We ran DFT (r2SCAN) on Ti2GaSeS2 (#5) (+2.4% uniaxial strain along [010]) and found that its average DOS within approximately ±0.2 eV of the Fermi level is 0.613 states/eV per atom.
We ran DFT (r2SCAN) on CoSn (#221) and found that its elastic Debye temperature θD is 175.6 K.